Calculated properties

Hf2InN (space group P63/mmc), (11-20) biaxial strain, ε = +1% / MS-B86bl / V/N 17 A^3/atom
Sr3MgGe2 (space group Pn-3m) / DFT (r2SCAN) / V/N 34 A^3/atom
LaGaSe2 (space group P21), (001) biaxial strain, ε = +3% / DFT-PBEsol / V/N 25 A^3/atom
Co2NiAl3 (space group C2/m), (001) biaxial strain, ε = -1.5% / r2SCAN+rVV10 / V/N 12 A^3/atom
ordered Ta0.5Nb0.5Pd (space group P4/mmm) / SG4 / V/N 16 A^3/atom
GaAl2As3 (space group P3m1), (10-10) biaxial strain, ε = -1% / GFN1-xTB (tight binding) / V/N 22 A^3/atom
ordered Mg0.2Cd0.2Zn0.6S (space group R3m), (0001) biaxial strain, ε = -2% / DFT (r2SCAN) / V/N 21 A^3/atom
BiTeF (space group P3m1), -0.8% uniaxial deformation along [11-20] / r2SCAN+D3(BJ)-ATM+SOC / V/N 25 A^3/atom